Computed values

DFT-r2SCAN predicts that Tl2FePuO8 (P-1) has a volume of 13.5 Å³/atom.

DFT-r2SCAN gives orthorhombic TbNiGe$_3$ (Cmmm) a volume of 17.9 Å³/atom.

DFT-r2SCAN predicts that tetragonal ordered TiIn$_{0.2}$Ga$_{0.8}$ (P4/mmm) has a volume of 16.1 Å³/atom.

DFT-r2SCAN predicts that tetragonal Hf$_2$Ga$_5$ (P4/mbm) has a volume of 18.3 Å³/atom.

DFT-r2SCAN gives tetragonal Hf$_2$Pd$_9$Zn (P4/mmm) a volume of 15.4 Å³/atom.

DFT-r2SCAN gives monoclinic LiVMoO$_6$ (Cm) a volume of 11.6 Å³/atom.

r2SCAN+rVV10 gives triclinic C$_{19}$H$_7$BF$_{10}$O (P$\bar{1}$) a volume of 10.3 Å³/atom.

r2SCAN+rVV10 predicts that monoclinic Li$_3$IBr$_2$ (Cc) has a volume of 26.8 Å³/atom.